Calculated properties

With r²SCAN+rVV10, we obtain for SiH3(NMe2) adsorbed on bare zinc-blende ZnS(110) (coverage 0.82 per nm², intact) a shortest interfacial N-Zn bond, adsorbate N to substrate Zn of 2.16 Å, a maximum adsorption-induced Si–N bond length change of 0.074 Å, a maximum adsorption-induced C–N bond length change of 0.035 Å and a maximum adsorption-induced Si–H bond length change of -0.012 Å.